Calculated properties

With HSE06 on r2SCAN geometries, we obtain for an O atom (bonded to 2 In and 2 Zn at 2.08 to 2.12 Å) in In-Zn-O in the amorphous phase (In:Zn at. ratio 1:1) (defect-free quenched configuration #5) (remark: such values missed their lab check; a learned potential made the glass) a ¹⁷O NMR quadrupolar coupling parameter C_Q of 2.67 MHz.

With LAK on r2SCAN geometries, we obtain for an O atom (bonded to 3 Ga and 1 Zn; 3.43 Å from the defect) at interstitial H (charge +1; as a hydroxyl; nearest metals Ga at 2.4 Å, Ga at 2.4 Å, Zn at 2.5 Å, Zn at 2.6 Å and Zn at 2.9 Å) in amorphous Ga-Zn oxide (Ga:Zn = 1:1) (remark: such values missed their lab check; a learned potential made the glass; the sign means little, as η is near 1) a ¹⁷O NMR quadrupolar coupling parameter C_Q of 2.97 MHz.

With r²SCAN, we obtain for an O atom (bonded to 3 Ga; 2.34 Å from the defect) at an O vacancy with one H 3.2 Å away (charge -1; as H on metal; the missing O was bonded to 1 In and 2 Ga; the metals nearest to the vacant site are In at 1.7 Å, Ga at 1.7 Å, Ga at 2.2 Å, Ga at 2.6 Å and Ga at 3.5 Å) in In-Ga-O in the amorphous phase (In:Ga at. ratio 1:1) (remark: such values missed their lab check; a learned potential made the glass; metals trap two of the electrons, and in HSE06 such forms are almost never as stable as charge +1; includes a lasting rearrangement of the glass) a ¹⁷O NMR quadrupolar coupling parameter C_Q of 5.92 MHz and a η (EFG) of 0.17.

Calculations on an O atom (bonded to 1 In and 2 Ga; 3.02 Å from the defect) at interstitial H (charge +1; as a hydroxyl; nearest metals Ga at 2.4 Å, In at 2.6 Å, In at 2.7 Å, In at 3.0 Å and Ga at 3.1 Å) in amorphous In-Ga oxide (In:Ga = 1:2) with LAK on r2SCAN geometries (remark: such values missed their lab check; a learned potential made the glass) yield a ¹⁷O NMR quadrupolar coupling parameter C_Q of 4.47 MHz.

Calculations on an O atom (bonded to 2 In and 1 Ga; 3.16 Å from the defect) at an O vacancy with one H 2.7 Å away (charge -1; as H on metal; the missing O was bonded to 3 In; the metals nearest to the vacant site are Ga at 1.6 Å, In at 2.1 Å, In at 2.1 Å, In at 2.2 Å and In at 3.9 Å) in non-crystalline In–Ga–Zn oxide with [In]:[Ga]:[Zn] = 10:1:1 with r²SCAN (remark: such values missed their lab check; a learned potential made the glass; it may ionize in a larger cell; metals trap two of the electrons, and in HSE06 such forms are almost never as stable as charge +1) yield a ¹⁷O NMR quadrupolar coupling parameter C_Q of 6.43 MHz and a η (EFG) of 0.12.

With r²SCAN, we obtain for an O atom (bonded to 2 In and 1 Zn at 1.94 to 2.08 Å) in In-Zn-O in the amorphous phase (In:Zn at. ratio 2:1) (defect-free quenched configuration #6) (remark: such values missed their lab check; a learned potential made the glass) a ¹⁷O NMR quadrupolar coupling parameter C_Q of 4.89 MHz and a η (EFG) of 0.58.

With HSE06 on r2SCAN geometries, we obtain for an O atom (bonded to 1 In, 1 Ga and 1 Zn; 3.31 Å from the defect) at interstitial H (charge +1; as a hydroxyl; nearest metals Ga at 2.5 Å, Ga at 2.5 Å, Zn at 2.6 Å, In at 2.7 Å and In at 2.7 Å) in amorphous In-Ga-Zn oxide (In:Ga:Zn = 2:1:2) (remark: such values missed their lab check; a learned potential made the glass; includes a lasting rearrangement of the glass) a ¹⁷O NMR quadrupolar coupling parameter C_Q of 5.39 MHz.

Calculations on an O atom (neighbours In at 2.17 Å (which has 5 O), In at 2.19 Å (5 O), In at 2.26 Å (4 O), In at 2.32 Å (5 O); 2.41 Å from the defect) at an O vacancy (charge 0; the missing O was bonded to 3 In; nearest metals In at 1.6 Å, In at 1.8 Å, In at 2.3 Å, Ga at 3.6 Å and In at 3.8 Å) in In-Ga-O in the amorphous phase (In:Ga at. ratio 3:1) with LAK on r2SCAN geometries (remark: such values missed their lab check; a learned potential made the glass) yield a ¹⁷O NMR quadrupolar coupling parameter C_Q of -3.44 MHz and a η (EFG) of 0.31.

Calculations on an O atom (bonded to 3 In; 3.00 Å from the defect) at an O vacancy (charge +2; the missing O was bonded to 4 In; nearest metals In at 2.4 Å, In at 2.4 Å, In at 2.5 Å, In at 2.6 Å and Zn at 3.7 Å) in In-Zn-O in the amorphous phase (In:Zn at. ratio 5:1) with LAK on r2SCAN geometries (remark: such values missed their lab check; a learned potential made the glass) yield a ¹⁷O NMR quadrupolar coupling parameter C_Q of 4.81 MHz.

With LAK on r2SCAN geometries, we obtain for an O atom (bonded to 2 In and 2 Zn; 2.86 Å from the defect) at an O vacancy holding one H (charge +1; as H on metal; the missing O was bonded to 1 In and 3 Zn; nearest metals Zn at 1.9 Å, Zn at 1.9 Å, In at 2.4 Å, Zn at 2.8 Å and In at 3.0 Å) in In-Zn-O in the amorphous phase (In:Zn at. ratio 1:2) (remark: such values missed their lab check; a learned potential made the glass; includes a lasting rearrangement of the glass) a ¹⁷O NMR quadrupolar coupling parameter C_Q of -2.92 MHz.

Calculations on an O atom (bonded to 4 In; 3.56 Å from the defect) at an O vacancy holding one H (charge -1; as H on metal; the missing O was bonded to 1 In and 2 Ga; nearest metals Ga at 1.9 Å, Ga at 2.0 Å, In at 2.3 Å, In at 3.0 Å and Zn at 3.5 Å) in non-crystalline In–Ga–Zn oxide with [In]:[Ga]:[Zn] = 2:1:1 with HSE06 on r2SCAN geometries (remark: such values missed their lab check; a learned potential made the glass; it may ionize in a larger cell; metals trap two of the electrons, and in HSE06 such forms are almost never as stable as charge +1) yield a ¹⁷O NMR quadrupolar coupling parameter C_Q of 1.52 MHz.

Calculations on an O atom (bonded to 2 Ga and 1 Zn; 3.89 Å from the defect) at an O vacancy with one H 3.4 Å away (charge +1; as H on metal; the missing O was bonded to 2 Ga and 1 Zn; the metals nearest to the vacant site are Ga at 1.7 Å, Ga at 2.0 Å, Zn at 2.1 Å, Ga at 3.3 Å and Zn at 3.4 Å) in Ga-Zn-O in the amorphous phase (Ga:Zn at. ratio 2:1) with HSE06 on r2SCAN geometries (remark: such values missed their lab check; a learned potential made the glass) yield a ¹⁷O NMR quadrupolar coupling parameter C_Q of 5.56 MHz.

With r²SCAN, we obtain for an O atom (bonded to 3 Ga at 1.83 to 1.90 Å) in Ga-Zn-O in the amorphous phase (Ga:Zn at. ratio 5:1) (defect-free quenched configuration #8) (remark: such values missed their lab check; a learned potential made the glass) a ¹⁷O NMR quadrupolar coupling parameter C_Q of 4.34 MHz and a η (EFG) of 0.55.

Calculations on an O atom (bonded to 2 In and 2 Zn; 2.32 Å from the defect) at interstitial H (charge -1; as a hydroxyl; nearest metals Zn at 2.3 Å, Zn at 2.3 Å, Zn at 2.6 Å, In at 2.6 Å and In at 2.6 Å) in In-Zn-O in the amorphous phase (In:Zn at. ratio 1:5) with LAK on r2SCAN geometries (remark: such values missed their lab check; a learned potential made the glass; metals trap two of the electrons, and in HSE06 such forms are almost never as stable as charge +1) yield a ¹⁷O NMR quadrupolar coupling parameter C_Q of 2.09 MHz.

Calculations on an O atom (bonded to 2 Ga and 1 Zn; 2.85 Å from the defect) at an O vacancy (charge +2; the missing O was bonded to 1 In, 2 Ga and 1 Zn; nearest metals In at 2.0 Å, Ga at 2.0 Å, Zn at 2.2 Å, Ga at 2.4 Å and Ga at 3.4 Å) in non-crystalline In–Ga–Zn oxide with [In]:[Ga]:[Zn] = 2:3:1 with HSE06 on r2SCAN geometries (remark: such values missed their lab check; a learned potential made the glass; includes a lasting rearrangement of the glass) yield a ¹⁷O NMR quadrupolar coupling parameter C_Q of 5.00 MHz.

With r²SCAN, we obtain for an O atom (bonded to 1 Ga and 2 Zn at 1.83 to 1.94 Å) in Ga-Zn-O in the amorphous phase (Ga:Zn at. ratio 1:2) (defect-free quenched configuration #7) (remark: such values missed their lab check; a learned potential made the glass) a ¹⁷O NMR quadrupolar coupling parameter C_Q of 5.49 MHz and a η (EFG) of 0.37.

Calculations on an O atom (bonded to 3 In; 3.72 Å from the defect) at an O vacancy holding one H (charge +1; as H on metal; the missing O was bonded to 3 In and 1 Ga; nearest metals In at 2.2 Å, In at 2.2 Å, In at 2.2 Å, Ga at 2.3 Å and Ga at 4.0 Å) in In-Ga-O in the amorphous phase (In:Ga at. ratio 2:1) with HSE06 on r2SCAN geometries (remark: such values missed their lab check; a learned potential made the glass) yield a ¹⁷O NMR quadrupolar coupling parameter C_Q of -5.73 MHz.

With HSE06 on r2SCAN geometries, we obtain for an O atom (bonded to 4 Zn; 3.48 Å from the defect) at an O vacancy (charge +2; the missing O was bonded to 1 Ga and 3 Zn; nearest metals Zn at 2.0 Å, Zn at 2.5 Å, Zn at 2.8 Å, Zn at 2.8 Å and Ga at 3.0 Å) in non-crystalline In–Ga–Zn oxide with [In]:[Ga]:[Zn] = 1:3:6 (remark: such values missed their lab check; a learned potential made the glass; includes a lasting rearrangement of the glass) a ¹⁷O NMR quadrupolar coupling parameter C_Q of -1.64 MHz.

With LAK on r2SCAN geometries, we obtain for an O atom (bonded to 1 In and 2 Zn; to 1 In and 3 Zn without the defect; 3.80 Å from the defect) at interstitial H (charge +1; as a hydroxyl; nearest metals Zn at 2.3 Å, Zn at 2.4 Å, Zn at 2.5 Å, Zn at 2.8 Å and In at 3.3 Å) in In-Zn-O in the amorphous phase (In:Zn at. ratio 1:3) (remark: such values missed their lab check; a learned potential made the glass; includes a lasting rearrangement of the glass; the sign means little, as η is near 1) a ¹⁷O NMR quadrupolar coupling parameter C_Q of -3.38 MHz.

With LAK on r2SCAN geometries, we obtain for an O atom (bonded to 1 In and 3 Zn; 3.31 Å from the defect) at interstitial H (charge +1; as a hydroxyl; nearest metals Ga at 2.4 Å, In at 2.5 Å, Zn at 2.6 Å, Zn at 2.7 Å and In at 3.2 Å) in non-crystalline In–Ga–Zn oxide with [In]:[Ga]:[Zn] = 2:1:3 (remark: such values missed their lab check; a learned potential made the glass; includes a lasting rearrangement of the glass) a ¹⁷O NMR quadrupolar coupling parameter C_Q of -1.85 MHz.

With r²SCAN, we obtain for an O atom (bonded to 3 In and 1 Ga; 3.41 Å from the defect) at an O vacancy (charge +2; the missing O was bonded to 1 In and 2 Ga; nearest metals In at 2.3 Å, Ga at 2.5 Å, Ga at 2.9 Å, Ga at 3.1 Å and Ga at 3.3 Å) in In-Ga-O in the amorphous phase (In:Ga at. ratio 1:5) (remark: such values missed their lab check; a learned potential made the glass; includes a lasting rearrangement of the glass) a ¹⁷O NMR quadrupolar coupling parameter C_Q of 1.74 MHz and a η (EFG) of 0.72.

With HSE06 on r2SCAN geometries, we obtain for an O atom (neighbours Zn at 1.91 Å (which has 4 O), Zn at 1.97 Å (3 O), In at 2.04 Å (4 O); 2.39 Å from the defect) at an O vacancy (charge 0; the missing O was bonded to 2 In and 2 Zn; nearest metals Zn at 1.6 Å, Zn at 1.8 Å, In at 1.8 Å, In at 2.5 Å and Zn at 3.7 Å) in non-crystalline In–Ga–Zn oxide with [In]:[Ga]:[Zn] = 3:1:1 (remark: such values missed their lab check; a learned potential made the glass) a ¹⁷O NMR quadrupolar coupling parameter C_Q of 5.35 MHz and a η (EFG) of 0.71.

Calculations on an O atom (bonded to 4 Zn; 2.50 Å from the defect) at an O vacancy holding two H (charge 0; as two H on metals; the missing O was bonded to 4 Zn; nearest metals Zn at 1.9 Å, Zn at 1.9 Å, Zn at 1.9 Å, Zn at 2.2 Å and Ga at 3.5 Å) in non-crystalline In–Ga–Zn oxide with [In]:[Ga]:[Zn] = 5:1:6 with r²SCAN (remark: such values missed their lab check; a learned potential made the glass) yield a ¹⁷O NMR quadrupolar coupling parameter C_Q of 1.28 MHz and a η (EFG) of 0.89.

With LAK on r2SCAN geometries, we obtain for an O atom (bonded to 3 Ga; 2.96 Å from the defect) at an O vacancy with one H 2.5 Å away (charge +1; as H on metal; the missing O was bonded to 3 Ga; the metals nearest to the vacant site are Ga at 1.8 Å, Ga at 2.2 Å, Ga at 2.3 Å, Zn at 2.8 Å and Ga at 3.1 Å) in non-crystalline In–Ga–Zn oxide with [In]:[Ga]:[Zn] = 1:4:1 (remark: such values missed their lab check; a learned potential made the glass) a ¹⁷O NMR quadrupolar coupling parameter C_Q of 5.97 MHz.